Computed values

r²SCAN+rVV10 gives the reaction B(C2H5)3(g) → B(C2H5)2* + C2H5* (dissociative adsorption; B(C2H5)2 goes to the N rest atom and C2H5 to the Al adatom) at an adatom and the nearest rest atom (bare Al and bare N) on clean (2×2)-reconstructed AlN(0001̄) with aluminum adatoms (cell cross-section 1.00 nm² parallel to the surface) a R(B-N) in the transition-state geometry, new bond of 1.62 Å, a R(C-Al) in the transition-state geometry, new bond of 2.22 Å, a TS bond length of the B–C bond that is cleaved of 2.03 Å and a lower bound on the magnitude of the imaginary frequency at the transition state of 538 1/cm.